DFT results

According to PET-OMat-S (machine-learned potential), MgAgAl4 [C2/m] (biaxially strained by +2.4% in the (001) plane) (remark: without LO-TO splitting) has a highest zone-center phonon of 307 cm-1.